| Crystal | System | Theory | Remark | Result |
|---|---|---|---|---|
| a-InGaZnO (In:Ga:Zn = 4:1:1) | O atom (bonded to 1 In and 2 Zn; 3.71 Å from the defect) at an O vacancy (charge 0; the missing O was bonded to 3 In and 1 Zn; nearest metals In at 1.9 Å, In at 2.2 Å, Zn at 2.5 Å, In at 2.6 Å and Ga at 3.2 Å) | HSE06 on r2SCAN geometries | such values missed their lab check; a learned potential made the glass | ¹⁷O quadrupolar coupling constant C_Q 4.75 MHz |
| amorphous indium-zinc oxide (1:3 In:Zn) | O atom (bonded to 2 In and 2 Zn; 1.93 Å from the defect) at an O vacancy (charge +2; the missing O was bonded to 3 In and 1 Zn; nearest metals In at 2.0 Å, Zn at 2.3 Å, In at 2.4 Å, In at 2.7 Å and In at 3.5 Å) | r2SCAN meta-GGA | such values missed their lab check; a learned potential made the glass; includes a lasting rearrangement of the glass | ¹⁷O quadrupolar coupling constant C_Q -2.15 MHz; asymmetry parameter η of the electric field gradient tensor 0.50 |